DFT results

compound & space group & system & method & remark & result \\
\hline
rhombohedral TaLaMg$_2$O$_6$ & R$\bar{3}$, #148 & - & MACE-MPA-0+D3(BJ) (machine-learned potential) & - & arithmetic mean of the Voigt and Reuss shear moduli 77.04 GPa; modulus of elasticity (Hill average) 197.6 GPa; C11 272.1 GPa; C12 115.0 GPa; C13 85.11 GPa; C33 250.6 GPa \\
Zr2CuSe4 & Fd-3m & - & PET-OMAD-S (machine-learned potential) & - & arithmetic mean of the Voigt and Reuss shear moduli 17.71 GPa; modulus of elasticity (Hill average) 49.56 GPa; C11 108.6 GPa; C12 68.27 GPa; C44 16.24 GPa \\
tetragonal BiCuCs$_2$Cl$_6$ & P4/mmm, #123 & - & PET-MAD-S 1.6 (machine-learned potential) & - & arithmetic mean of the Voigt and Reuss shear moduli 12.64 GPa; modulus of elasticity (Hill average) 33.28 GPa; C11 58.17 GPa; C12 17.52 GPa; C13 20.87 GPa; C33 40.08 GPa \\
tetragonal ordered AlP$_{0.5}$As$_{0.5}$ & P$\bar{4}$m2, #115 & in the Ga$_2$PAs lattice & GFN1-xTB (tight binding) & - & arithmetic mean of the Voigt and Reuss shear moduli 29.67 GPa; modulus of elasticity (Hill average) 73.12 GPa; C11 90.42 GPa; C12 16.11 GPa; C13 30.46 GPa; C33 74.58 GPa \\
orthorhombic Bi$_2$CuAg$_5$ & Pmm2, #25 & - & PET-MAD-S 1.6 (machine-learned potential) & - & arithmetic mean of the Voigt and Reuss shear moduli 16.05 GPa; modulus of elasticity (Hill average) 44.97 GPa \\
PtPd2NiSi4 & Pm & - & SevenNet-0 (machine-learned potential) & - & arithmetic mean of the Voigt and Reuss shear moduli 32.62 GPa; modulus of elasticity (Hill average) 91.04 GPa \\
monoclinic Zr$_2$SiC$_3$ & Cm, #8 & - & PET-OMat-S (machine-learned potential) & - & arithmetic mean of the Voigt and Reuss shear moduli 92.41 GPa; modulus of elasticity (Hill average) 234.8 GPa; Hill-averaged Poisson ratio 0.270; longitudinal sound velocity v$_l$ (polycrystalline) 7.299 km/s; isotropic aggregate V$_S$ 4.095 km/s; elastic-constant Debye temperature T$_D$ 586.4 K \\
tetragonal SnAgIn$_2$ & P4/mmm, #123 & - & PET-OMat-S (machine-learned potential) & - & arithmetic mean of the Voigt and Reuss shear moduli 8.18 GPa; modulus of elasticity (Hill average) 23.17 GPa; C11 68.46 GPa; C12 32.56 GPa; C13 34.15 GPa; C33 72.94 GPa \\
KVSe2 & R3m & - & PET-OMat-S (machine-learned potential) & - & arithmetic mean of the Voigt and Reuss shear moduli 14.70 GPa; modulus of elasticity (Hill average) 39.51 GPa; C11 52.96 GPa; C12 38.83 GPa; C13 29.32 GPa; C33 82.43 GPa \\
orthorhombic AlGaNSb & Pmc2$_1$, #26 & - & MACE-MPA-0 (machine-learned potential) & doubtful: it relaxed to a cell whose proportions differ from the given one's by over 8% & arithmetic mean of the Voigt and Reuss shear moduli 24.62 GPa; modulus of elasticity (Hill average) 66.96 GPa \\
cubic ScN & Fm$\bar{3}$m, #225 & in the InN lattice & DFT (LDA) & - & arithmetic mean of the Voigt and Reuss shear moduli 118.8 GPa; modulus of elasticity (Hill average) 273.0 GPa; C11 232.3 GPa; C12 78.62 GPa; C44 159.0 GPa; Hill-averaged Poisson ratio 0.150 \\
monoclinic HfSn$_2$GeN$_4$ & Cm, #8 & - & PET-OMat-S (machine-learned potential) & - & arithmetic mean of the Voigt and Reuss shear moduli 44.16 GPa; modulus of elasticity (Hill average) 112.5 GPa; Hill-averaged Poisson ratio 0.274; longitudinal sound velocity v$_l$ (polycrystalline) 4.465 km/s; isotropic aggregate V$_S$ 2.490 km/s; elastic-constant Debye temperature T$_D$ 328.5 K \\
Ba2PbSnF8 & P4mm & - & PET-MAD-S 1.6+D3(BJ) (machine-learned potential) & - & arithmetic mean of the Voigt and Reuss shear moduli 20.31 GPa; modulus of elasticity (Hill average) 52.09 GPa; C11 108.2 GPa; C12 -0.65 GPa; C13 29.92 GPa; C33 41.98 GPa \\
trigonal Mg$_2$CaAs$_2$ & P$\bar{3}$m1, #164 & - & SevenNet-l3i5+D3(BJ) (machine-learned potential) & - & arithmetic mean of the Voigt and Reuss shear moduli 32.48 GPa; modulus of elasticity (Hill average) 81.94 GPa; C11 101.2 GPa; C12 40.62 GPa; C13 37.31 GPa; C33 84.55 GPa \\
monoclinic ordered Ga$_{1.5}$Al$_{0.5}$Se$_3$ & Cm, #8 & - & SevenNet-0 (machine-learned potential) & doubtful: it relaxed to a cell whose proportions differ from the given one's by over 8% & arithmetic mean of the Voigt and Reuss shear moduli 9.93 GPa; modulus of elasticity (Hill average) 24.93 GPa; Hill-averaged Poisson ratio 0.256; longitudinal sound velocity v$_l$ (polycrystalline) 2.603 km/s; isotropic aggregate V$_S$ 1.491 km/s; elastic-constant Debye temperature T$_D$ 165.6 K \\
MgZnGe2O6 & R3 & - & DFT-PBEsol & - & arithmetic mean of the Voigt and Reuss shear moduli 81.33 GPa; modulus of elasticity (Hill average) 211.9 GPa; C11 355.2 GPa; C12 147.5 GPa; C13 90.59 GPa \\
monoclinic Ni$_2$PtTaSi$_4$ & Pm, #6 & - & PET-OMat-S (machine-learned potential) & - & arithmetic mean of the Voigt and Reuss shear moduli 48.27 GPa; modulus of elasticity (Hill average) 131.8 GPa; Hill-averaged Poisson ratio 0.365; longitudinal sound velocity v$_l$ (polycrystalline) 5.096 km/s; isotropic aggregate V$_S$ 2.346 km/s; elastic-constant Debye temperature T$_D$ 323.9 K \\
cubic ZnLi$_3$ & Fm$\bar{3}$m, #225 & in the Li$_3$Au lattice & PET-MAD-S 1.6 (machine-learned potential) & - & arithmetic mean of the Voigt and Reuss shear moduli 8.09 GPa; modulus of elasticity (Hill average) 22.12 GPa; C11 30.00 GPa; C12 26.61 GPa; C44 19.57 GPa; Hill-averaged Poisson ratio 0.367 \\
Sr2HfRuO6 & C2/m & - & MACE-MPA-0 (machine-learned potential) & - & arithmetic mean of the Voigt and Reuss shear moduli 53.47 GPa; modulus of elasticity (Hill average) 144.0 GPa; Hill-averaged Poisson ratio 0.347; longitudinal sound velocity v$_l$ (polycrystalline) 5.754 km/s; isotropic aggregate V$_S$ 2.785 km/s; elastic-constant Debye temperature T$_D$ 393.6 K \\
monoclinic ordered Hf$_{1.5}$Zr$_{0.5}$N & Cc, #9 & - & SevenNet-l3i5 (machine-learned potential) & - & arithmetic mean of the Voigt and Reuss shear moduli 57.11 GPa; modulus of elasticity (Hill average) 154.6 GPa; highest Γ-point phonon frequency of the simulation cell 515.4 cm⁻¹; energy relative to the Amm2 ordering 1.241 meV atom⁻¹ \\
Cs2NaInCl6 & Fm-3m & - & vdW-DF2 & - & arithmetic mean of the Voigt and Reuss shear moduli 12.48 GPa; modulus of elasticity (Hill average) 31.76 GPa; C11 43.85 GPa; C12 13.06 GPa; C44 10.84 GPa \\
AlOI & Pmmn & - & optB88-vdW & - & arithmetic mean of the Voigt and Reuss shear moduli 29.56 GPa; modulus of elasticity (Hill average) 73.24 GPa; Hill-averaged Poisson ratio 0.239 \\
TaCrC2 & P4/mmm & - & PET-OMat-S (machine-learned potential) & - & arithmetic mean of the Voigt and Reuss shear moduli 156.7 GPa; modulus of elasticity (Hill average) 387.3 GPa; C11 444.4 GPa; C12 190.0 GPa; C13 96.67 GPa; C33 544.2 GPa \\
tetragonal PbSiGe$_2$ & P$\bar{4}$m2, #115 & in the SnSiGe$_2$ lattice & DFT-PBEsol & - & arithmetic mean of the Voigt and Reuss shear moduli 28.07 GPa; modulus of elasticity (Hill average) 74.22 GPa; C11 111.9 GPa; C12 42.74 GPa; C13 55.41 GPa; C33 94.21 GPa \\
2H-AlCuO$_2$ & P6$_3$/mmc, #194 & - & DFT (LDA) & - & arithmetic mean of the Voigt and Reuss shear moduli 87.61 GPa; modulus of elasticity (Hill average) 228.8 GPa; C11 319.8 GPa; C12 82.38 GPa; C13 105.1 GPa \\
orthorhombic Ni$_3$Pd$_2$RuSi$_3$ & Amm2, #38 & - & PET-OMat-S (machine-learned potential) & - & arithmetic mean of the Voigt and Reuss shear moduli 71.07 GPa; modulus of elasticity (Hill average) 190.3 GPa; Hill-averaged Poisson ratio 0.339; longitudinal sound velocity v$_l$ (polycrystalline) 5.883 km/s; isotropic aggregate V$_S$ 2.903 km/s; elastic-constant Debye temperature T$_D$ 417.4 K \\
orthorhombic NbScGe$_4$ & F222, #22 & - & PET-OMAD-S (machine-learned potential) & - & arithmetic mean of the Voigt and Reuss shear moduli 76.10 GPa; modulus of elasticity (Hill average) 186.6 GPa \\
rhombohedral ordered Mg$_{0.5}$Zn$_{0.5}$O & R$\bar{3}$m, #166 & - & PET-OMAD-S (machine-learned potential) & - & arithmetic mean of the Voigt and Reuss shear moduli 87.15 GPa; modulus of elasticity (Hill average) 224.2 GPa; total energy with respect to the P$\bar{4}$m2 structure -14.69 meV atom⁻¹; Hill-averaged Poisson ratio 0.286; longitudinal sound velocity v$_l$ (polycrystalline) 7.412 km/s; isotropic aggregate V$_S$ 4.056 km/s \\
rhombohedral Zr$_4$GeO$_{10}$ & R$\bar{3}$m, #166 & - & SevenNet-l3i5 (machine-learned potential) & - & arithmetic mean of the Voigt and Reuss shear moduli 76.88 GPa; modulus of elasticity (Hill average) 207.3 GPa; C11 318.9 GPa; C12 167.7 GPa; C13 195.2 GPa; C33 295.6 GPa \\
tetragonal Hg$_4$TeSe$_2$S & P$\bar{4}$2m, #111 & in the Cd$_4$TeSe$_2$S lattice & Stillinger-Weber (force field) & - & arithmetic mean of the Voigt and Reuss shear moduli 18.43 GPa; modulus of elasticity (Hill average) 49.62 GPa; C11 72.05 GPa; C12 44.53 GPa; C13 44.57 GPa; C33 72.18 GPa \\
tetragonal PdCo$_2$Fe & P4/mmm, #123 & - & EAM (force field) & - & arithmetic mean of the Voigt and Reuss shear moduli 54.10 GPa; modulus of elasticity (Hill average) 146.4 GPa; C11 200.5 GPa; C12 149.2 GPa; C13 147.8 GPa; C33 200.9 GPa \\
tetragonal ordered Cs$_{0.5}$Rb$_{0.5}$I & P4/mmm, #123 & - & SevenNet-l3i5+D3(BJ) (machine-learned potential) & - & arithmetic mean of the Voigt and Reuss shear moduli 6.94 GPa; modulus of elasticity (Hill average) 17.81 GPa; C11 22.65 GPa; C12 9.90 GPa; C13 8.43 GPa; C33 24.43 GPa \\